First-principles data

Bi_3 adsorbed on pristine rutile TiO2(110), lowest flat-lying form by r²SCAN+rVV10 (remark: depends on the slab's thickness) => smallest Bi-Bi separation within the cluster 2.91 Å, closest contact with a surface O atom 2.22 Å, net Bader charge of the cluster 0.88 e, net spin magnetisation of the cluster by Hirshfeld partitioning 0.0 μ_B, cluster–substrate binding energy excluding the relaxation of the detached cluster (positive = bound) 1.95 eV
Bi 5-mer on clean Si(100) reconstructed p(2×2) with buckled dimers, lowest flat-lying form by r²SCAN+rVV10 => smallest Bi-Bi separation within the cluster 2.98 Å, closest contact with a surface Si atom 2.71 Å, net spin magnetisation of the cluster by Hirshfeld partitioning 0.8 μ_B, cluster–substrate binding energy excluding the relaxation of the detached cluster (positive = bound) 10.86 eV